Simulation summary

When orthorhombic NbMnGe (space group Pnma, No. 62) is calculated with DFT-r2SCAN, the formation energy from the elements is -0.42 eV atom⁻¹.

We ran r2SCAN+rVV10 on NaAg3Sc4S8 (space group P-3m1) and found that its static ε<sub>r</sub> is 21.0.

We ran DFT-r2SCAN on PdAsH (space group Imma) and found that its crystal density is 7.71 g/cm³, its decomposition energy (negative if stable) is 162 meV atom⁻¹, its cohesion energy is 3.18 eV atom⁻¹ and its N(E<sub>F</sub>) is 0.24 per eV per atom.

When hexagonal WBeB (space group P6<sub>3</sub>/mmc, No. 194) is calculated with the learned potential PET-MAD, at its own relaxed structure and not DFT's, the equilibrium volume predicted by a machine-learned interatomic potential is 9.13 A^3/atom, the MLIP formation energy (MLIP-relaxed structures) is -0.247 eV atom⁻¹ and the machine-learned force field energy above the hull of competing phases at MLFF-optimised geometries is 132 meV atom⁻¹.

We ran DFT-r2SCAN on hexagonal Cs<sub>3</sub>Ir<sub>2</sub>Br<sub>9</sub> (space group P6<sub>3</sub>/mmc, No. 194) and found that its formation energy from the elements is -1.15 eV atom⁻¹.

We ran DFT-PBEsol on zirconium tin carbide MAX phase and found that its resistivity of a square wire of width 8 nm at 300 K is 27.6 micro-ohm cm.

We ran r2SCAN+rVV10 on Rb3KI4 (space group Pm-3m) and found that its calculated lowest direct bandgap is 4.44 eV.

When orthorhombic Na<sub>2</sub>SiP<sub>2</sub> (space group Ibam, No. 72) is calculated with DFT-r2SCAN, the crystal density is 2.08 g/cm³, the decomposition energy (negative if stable) is -49 meV atom⁻¹ and the cohesion energy is 3.24 eV atom⁻¹.